Computed values

Task: estimate the phonons at Γ and the response to a field (r²SCAN+rVV10) result for 2H-tin disulfide in P-3m1, #164 (temperature: 600, bands: hse06, carriers: holes, doping: 19).
Answer: low-frequency dielectric constant used as input to AMSET 13.2 and effective polar-mode energy Epo 39 meV

Q: What does r²SCAN give for CuFe3Pd4 in P4/mmm, #123?
A: The ρ is 10.03 g cm⁻³, the ΔE vs. competing phases is 23 meV/atom, the cohesive energy is 4.41 eV/atom and the Fermi-level density of states is 0.59 per eV per atom.